DFT results

At the HSE06 level, an Ag-on-In substitution (Ag_In) in cubic In2O3 (charge -1, spin 1/2, on the In site with 6 O at a mean 2.19 Å, about C2 symmetry, nucleus: In with 6 O at 2.15 to 2.19 Å, 3.75 Å from the atom with the most spin, mean of 2 alike) (remark: the isotropic part lacks core polarization) shows a ¹¹⁵In isotropic hyperfine constant of -14.2 MHz and a ¹¹⁵In dipolar hyperfine coupling T (A∥ = A_iso + 2T) of 1.59 MHz.